r2SCAN+rVV10 predicts that Sc4InS6 (space group Cmcm) has a formation energy from the elements of -1.9 eV per atom.